{"compound": "ZrMoSe4", "space_group": "Pmmn", "system": "on the lattice of ZrMoS4", "method": "vdW-DF2", "N(E) within ~0.4 eV of EF [states/eV per atom]": 0.583}
{"compound": "TaSe2 (tantalum selenide)", "space_group": "R-3m", "method": "HSEsol", "N(E) within ~0.4 eV of EF [states/eV per atom]": 0.397}
{"compound": "intermetallic TaCu3", "space_group": "P4/mmm", "method": "GGA-PBEsol", "N(E) within ~0.4 eV of EF [states/eV per atom]": 1.348, "highest Γ-point phonon frequency of the simulation cell [cm^-1]": 182.0}
{"compound": "Co5Si (cobalt silicide)", "space_group": "P2/m", "method": "GGA-PBEsol", "remark": "doubtful: it relaxed to a cell whose proportions differ from the given one's by over 8%", "N(E) within ~0.4 eV of EF [states/eV per atom]": 1.268, "spin polarisation of the electronic states near the Fermi level [%]": -36.04, "highest Γ-point phonon frequency of the simulation cell [cm^-1]": 345.1, "largest atomic spin magnetic moment [Bohr magnetons]": 1.337}
{"compound": "Y2ScRh3Ni3In3", "space_group": "Imm2", "system": "+1% biaxial strain in the (010) plane", "method": "GGA-PBEsol", "N(E) within ~0.4 eV of EF [states/eV per atom]": 0.666, "strain energy Es [meV per atom]": 1.983, "average in-plane normal stress (+ tensile, − compressive) [GPa]": 1.896}
{"compound": "YLuOs4Si4 (yttrium lutetium osmium silicide)", "space_group": "Cmmm", "method": "GGA-PBEsol", "N(E) within ~0.4 eV of EF [states/eV per atom]": 0.566, "formation energy referenced to the I4/mmm phases of YOs2Si2 and LuOs2Si2 [meV per atom]": 0.748, "isotropic shear modulus μ (Hill approximation) [GPa]": 86.99, "E_Hill [GPa]": 226.0, "highest Γ-point phonon frequency of the simulation cell [cm^-1]": 454.6, "Hill-averaged Poisson ratio": 0.299}
{"compound": "HfCoNiGa", "space_group": "Imm2", "method": "LDA", "N(E) within ~0.4 eV of EF [states/eV per atom]": 0.800}
{"compound": "SrAgBr6 (strontium silver bromide)", "space_group": "P-1", "method": "GGA-PBEsol", "N(E) within ~0.4 eV of EF [states/eV per atom]": 0.326, "isotropic shear modulus μ (Hill approximation) [GPa]": 5.31, "E_Hill [GPa]": 13.78, "Hill-averaged Poisson ratio": 0.297, "polycrystalline longitudinal elastic wave velocity vl [km/s]": 2.124, "polycrystalline shear wave velocity [km/s]": 1.141}
{"compound": "FeTe (iron telluride)", "space_group": "P6_3/mmc", "method": "GGA-PBEsol", "N(E) within ~0.4 eV of EF [states/eV per atom]": 0.904, "spin polarisation of the electronic states near the Fermi level [%]": -19.59, "highest Γ-point phonon frequency of the simulation cell [cm^-1]": 232.0, "largest atomic spin magnetic moment [Bohr magnetons]": 1.525, "experimental value": "FeTe (P4/nmm): ordered moment = 2.3 μB (for Fe, approximate)"}
{"compound": "TaNbCo4B4", "space_group": "Cmmm", "method": "optB86b-vdW", "N(E) within ~0.4 eV of EF [states/eV per atom]": 0.621, "formation energy referenced to the I4/mmm phases of NbCo2B2 and TaCo2B2 [meV per atom]": -0.237}
{"compound": "D022 TaAl3", "space_group": "I4/mmm", "method": "HSE", "N(E) within ~0.4 eV of EF [states/eV per atom]": 0.118, "highest Γ-point phonon frequency of the simulation cell [cm^-1]": 365.0}
{"compound": "intermetallic Ni3Cu2Ga", "space_group": "P2/m", "method": "HSEsol", "N(E) within ~0.4 eV of EF [states/eV per atom]": 0.276}
{"compound": "W4GeSi7", "space_group": "Pmm2", "method": "LDA", "N(E) within ~0.4 eV of EF [states/eV per atom]": 0.139}
{"compound": "YScSe2 (yttrium scandium selenide)", "space_group": "Cm", "method": "BEEF-vdW", "N(E) within ~0.4 eV of EF [states/eV per atom]": 0.524}
{"compound": "In6N3PAs2", "space_group": "P31m", "system": "at 8 GPa", "method": "GGA-PBEsol", "N(E) within ~0.4 eV of EF [states/eV per atom]": 0.149}
{"compound": "intermetallic MnOs2Al3", "space_group": "Cmmm", "system": "lattice fixed to that of MnFe2Al3", "method": "GGA-PBEsol", "N(E) within ~0.4 eV of EF [states/eV per atom]": 0.758, "highest Γ-point phonon frequency of the simulation cell [cm^-1]": 420.0, "largest atomic spin magnetic moment [Bohr magnetons]": 2.417}